First-principles data

| Formula | Space group | System | Theory | Remark | Top optical phonon [cm-1] |
|---|---|---|---|---|---|
| YScInN3 | I4mm | -1% biaxial strain in the (100) plane | DFT (r2SCAN) | without LO-TO splitting | 610 |
| AlGaN2 | P4/mmm, tetragonal | - | DFT (r2SCAN) | without LO-TO splitting | 674 |
| 6H-CdI2 | P-3m1, trigonal | +3% biaxial strain in (0001), no Poisson relaxation | PET-OMAD-S+D3(BJ) (machine-learned potential) | without LO-TO splitting | 140 |
| AgCuAl | P3m1 | at 9 GPa | DFT (PBEsol) | without LO-TO splitting | 333 |